Cu$_{2}$InGaSe$_{4}$ (space group I$\bar{4}$, No. 82), Ni$_{\mathrm{Cu}}$ (site 1 of 2), 1 out of 8 by DFT-PBEsol -> net spin moment of the cell 1.074 μB, largest spin moment on one atom 0.637 μB
Cs$_{4}$PdPtC$_{4}$ (space group P$\bar{3}$m1, No. 164), Ba$_{\mathrm{Cs}}$ (15-fold site), 25% Ba doping by DFT-PBE (remark: doubtful: the moment doesn't fit the electron count, so bands are partly filled on this k-mesh) -> net spin moment of the cell 0.767 μB, largest spin moment on one atom 0.045 μB
Al4TeSeS2 (space group #156), substitutional tin impurity at the aluminum site (site 3 of 4), 1 in every 16 substituted by hybrid DFT (HSE06) (remark: doubtful) -> net spin moment of the cell 0.500 μB, largest spin moment on one atom 0.037 μB
CdZnSSe (space group P3m1, No. 156), P$_{\mathrm{Se}}$ (next to 3 Cd and 1 Zn), 1 out of 8 by hybrid DFT (HSE06) (remark: doubtful) -> net spin moment of the cell 0.000 μB, largest spin moment on one atom 0.000 μB
TiCoSb (space group R3m, No. 160), Te$_{\mathrm{Sb}}$, 1 in every 8, with -2% equibiaxial strain parallel to (111) in the ordered crystal's frame by mBJ (remark: doubtful: the moment doesn't fit the electron count, so bands are partly filled on this k-mesh) -> net spin moment of the cell 0.778 μB, largest spin moment on one atom 0.132 μB
Ti$_{3}$GeO$_{8}$ (space group P2/m, No. 10), neutral V$_{\mathrm{Ti}}$ (site 2 of 2), 48-site supercell by DFT-PBE (remark: doubtful) -> net spin moment of the cell 0.380 μB, largest spin moment on one atom 0.025 μB
MgCd$_{3}$Zn$_{4}$O$_{8}$ (space group P3m1, No. 156), Ni$_{\mathrm{Zn}}$ (site 2 of 2), 12.5% Ni doping by DFT-PBEsol -> net spin moment of the cell 2.063 μB, largest spin moment on one atom 1.551 μB
BN (space group Fmm2), neutral N vacancy, 24-atom cell by rev-vdW-DF2 (remark: doubtful: the moment doesn't fit the electron count, so bands are partly filled on this k-mesh) -> net spin moment of the cell 0.722 μB, largest spin moment on one atom 0.069 μB
ScGe$_{2}$SbTe$_{5}$ (space group P3m1, No. 156), Al$_{\mathrm{Ge}}$ (site 2 of 2), 1 out of 8 by DFT (LDA) (remark: doubtful: the moment doesn't fit the electron count, so bands are partly filled on this k-mesh) -> net spin moment of the cell 0.543 μB, largest spin moment on one atom 0.135 μB
Al$_{5}$P$_{2}$As$_{2}$Sb (space group Imm2, No. 44), neutral V$_{\mathrm{P}}$ (site 2 of 2), 30-site supercell by DFT-PBEsol (remark: doubtful) -> net spin moment of the cell 0.246 μB, largest spin moment on one atom 0.019 μB
InGaAlP$_{3}$ (space group Cm, No. 8), neutral V$_{\mathrm{Al}}$, 36-site supercell by DFT-PBE (remark: doubtful: the moment doesn't fit the electron count, so bands are partly filled on this k-mesh) -> net spin moment of the cell 1.127 μB, largest spin moment on one atom 0.109 μB
Ge$_{3}$N$_{4}$ (space group I$\bar{4}$3d, No. 220), C$_{\mathrm{N}}$, 3.12% C doping by DFT-PBEsol -> net spin moment of the cell 1 μB, largest spin moment on one atom 0.394 μB